Calculated properties

Compound	Symmetry	Theory	Energy needed to release solid antimony [eV per Sb atom]
half-Heusler TiCoSb	F-43m	r2SCAN	1.16